In on Hf's site in HfO2 (Pca21) (charge 0, spin 1/2, about C1 symmetry) was studied in PBEsol on HSE06 geometries (remark: a lower, rearranged state exists; the electron may be partly the host's own), where its total hafnium spin population equals -0.03 electrons, its total indium spin population equals 0.00 electrons and its total oxygen spin population equals 1.02 electrons.